| Compound | Space group | System | Functional | Remark | Result |
|---|---|---|---|---|---|
| Hf₃N₅Zr₂ | R3̄m | neutral point defect Hf_{Zr}, 30-atom supercell | DFT (LDA) | - | density of states within about 0.4 eV of the Fermi level 0.302 states/eV per atom |
| NiCr2Te4 | C2/m | (001) surface, 17.9 Å film | DFT-r2SCAN | doubtful | work function 4.8 eV |
| Ge₃SeSn₂Te₄(010) slab | Cm | thickness t = 4.2 Å | DFT-PBEsol | doubtful: the k-mesh, or the interpolation on it, may be too coarse | distance between the film's outermost nuclei 2.309 Å; shortest distance between two atoms 2.547 Å |
| MoW2O9 | P-3m1 | - | RPBE | - | formation energy -2.0 eV per atom |
| Ag₂BaS₄Sn(001) slab | I222 | thickness t = 12.5 Å | WC | - | electron affinity 4.2 eV |
| TiNbCN | R3m | - | DFT-PBE | - | volume 11 Å³ per atom |
| SnSi3CGe3 | Cm | (010) surface, 7.6 Å film | DFT-PBEsol | - | mean distance to the nearest neighbour 2.139 Å; distance between the film's outermost nuclei 5.968 Å; shortest distance between two atoms 1.830 Å |
| BiInS₃(010) slab | P2₁/m | thickness t = 5.8 Å | HSE06@PBE | - | electron affinity 4.0 eV |
| Cd2SeTe | P3m1 | neutral Se-on-Te antisite, 36-atom cell, from the pure elements | DFT-PBE | - | formation energy -0.4 eV |
| PdPtSi₂ | Pmc2₁ | - | DFT-PBE | - | lattice constant a 3.558 Å; lattice constant b 6.080 Å; lattice constant c 5.629 Å; density 9.756 g/cm³; mean distance to the nearest neighbour 2.446 Å; shortest distance between two atoms 2.427 Å |
| titanium monosilicide(010) slab | Cmmm | thickness t = 8.3 Å | DFT-PBE | - | density of states within about 0.2 eV of the Fermi level 0.827 states/eV per atom |
| C₂MoN₂Ti₆W | C2 | - | PET-MAD-S 1.6 (machine-learned potential) | - | bulk modulus 200 GPa |
| tetragonal BaFe2As2 | I4/mmm | P substituting for As, 1 in 10 | DFT-r2SCAN | - | density of states within about 0.4 eV of the Fermi level 0.641 states/eV per atom |
| Rb₈S₃Se | Pm3̄m | - | PET-MAD-S 1.6+D3(BJ) (machine-learned potential) | - | transverse speed of sound in a polycrystal 1.561 km/s; elastic Debye temperature 153.5 K |
| Al₅W | P6₃22 | point defect In_{Al} (site 2 of 3), 1 out of 30 | PET-OMat-S (machine-learned potential) | - | substitution energy 1.4 eV |
| FeNiPt(100) slab | Imm2 | thickness t = 4.0 Å | EAM (force field) | - | surface energy 2.7 J/m² |